Simulation summary

When Bi substituting for Sn in Au7AgIn2Sn2 (C2/m) (1 in 4) is calculated with r2SCAN+SOC (remark: doubtful: it includes the strain energy of another functional's geometry), the energy of substitution is 0.3 eV.